First-principles data

With r2SCAN+rVV10, we obtain for a surface O atom (bonded to 3 Mo, and to Zr of the adsorbate; 0.1 Å above the adsorbate-free surface's top heavy atom; one of 2 alike) beside reacted ZrCp(NMe2)3 (split into C9H17N2Zr (on Mo and O) and C2H6N (on Mo)) on (110) surface of molybdenum with a 2×1 superstructure of oxygen in threefold hollows at half-monolayer coverage (surface coverage 0.89 nm⁻²) (remark: other products may be lower) a distance from O to its nearest bonded Mo neighbour of 2.06 Å, a length of the longest oxygen–molybdenum bond of 2.15 Å and a r(O_surf–Zr_ads) of 2.22 Å.